compound & symmetry & case & method & result & experiment \\
\hline
Co$_{15}$IrPt$_{56}$ & C2/m & - & r2SCAN meta-GGA & V/N 14.6 A^3/atom & - \\
InTeI (101) surface & P2$_1$/c & - & r²SCAN+rVV10 & surface energy 0.22 J/m^2 & - \\
NiAs-type TiAs (10$\bar{1}$0) surface & - & - & r2SCAN meta-GGA & surface energy 1.29 J/m^2 & - \\
ScHf$_2$N$_3$ (10$\bar{1}$3) surface & P$\bar{3}$m1 & - & r2SCAN meta-GGA & electron work function 2.68 eV & - \\
AlNbS2I5 & C2/m & interstitial H & the study of a defect (r²SCAN+rVV10, against HSE06's band edges) & defect formation energy for a midgap Fermi level, minimized over the allowed atomic chemical potentials 1.13 eV & - \\
Nb$_3$O$_4$N$_2$ (100) surface & P4$_2$/n & - & r2SCAN meta-GGA & surface energy 0.66 J/m^2 & - \\
CuPS$_2$ & C2/c & - & HSE06 hybrid DFT & calculated electronic band gap 1.92 eV & - \\
PbSc$_4$Hf$_2$O$_{12}$ & P$\bar{1}$ & - & r2SCAN meta-GGA & density ρ 6.90 g/cc; decomposition energy (negative if stable) 24 meV per atom & - \\
Ti$_2$TcFe (113) surface & P4/mmm & - & r2SCAN meta-GGA & surface energy 2.72 J/m^2 & - \\
CsAc3Sb2Te2 & R-3m & (0001) surface & r²SCAN+rVV10 & surface energy 0.41 J/m^2 & - \\
CsZr$_9$Se$_{12}$ & P$\bar{6}$2m & NM calculation & r2SCAN meta-GGA & formation energy from the elements -1.53 eV atom⁻¹ & - \\
SrW$_4$Re$_2$N$_9$ & Amm2 & - & r2SCAN meta-GGA & shear modulus of elasticity 97 GPa; Young modulus 247 GPa & - \\
TiMo$_3$C$_3$ & Pmma & - & r2SCAN meta-GGA & magnetic moment 0.00 μ_B/atom & - \\
orthorhombic MgSiN2 & Pna21 & - & r2SCAN meta-GGA & density ρ 3.15 g/cc; decomposition energy (negative if stable) -215 meV per atom; cohesion energy 5.36 eV atom⁻¹ & density = 3140 kg/m³ (ceramic, 300 K) \\
CsC$_4$Bi$_2$Se & P2/m & - & r²SCAN+rVV10 & density ρ 6.00 g/cc; decomposition energy (negative if stable) 59 meV per atom; cohesion energy 5.20 eV atom⁻¹; electronic DOS g(E$_F$) 0.11 per eV per atom & - \\
Y$_2$Pt$_5$Ga$_4$ & P$\bar{3}$m1 & - & r2SCAN meta-GGA & magnetic moment 0.00 μ_B/atom & - \\
Sr2CuO2Cl & R-3m & - & r2SCAN meta-GGA & formation energy from the elements -2.38 eV atom⁻¹ & - \\
ThSe$_2$ & P$\bar{3}$m1 & - & r²SCAN+rVV10 & density ρ 6.49 g/cc; cohesion energy 5.81 eV atom⁻¹ & ThSe2 (Pnma): density = 8.5 g/cm³ \\
KLaNi$_4$As$_4$ & P4/mmm & - & r2SCAN meta-GGA & density ρ 6.26 g/cc; cohesion energy 4.14 eV atom⁻¹; electronic DOS g(E$_F$) 0.62 per eV per atom & - \\
Zr2ON2 & Fddd & - & r2SCAN meta-GGA & magnetic moment 0.00 μ_B/atom & - \\
In2ZrSe2 & P-3m1 & - & r²SCAN+rVV10 & density ρ 6.24 g/cc; decomposition energy (negative if stable) 114 meV per atom; cohesion energy 4.16 eV atom⁻¹; electronic DOS g(E$_F$) 0.63 per eV per atom & - \\
SnTeO$_4$F$_2$ & P$\bar{4}$2$_1$m & - & r²SCAN+rVV10 & magnetic moment 0.00 μ_B/atom & - \\
Ag2BiIF4 & Pnma & (100) surface & r2SCAN meta-GGA & ionization potential 5.94 eV & - \\
Zr$_4$Pb$_3$C$_3$ & R$\bar{3}$m & - & r2SCAN meta-GGA & magnetic moment 0.00 μ_B/atom & - \\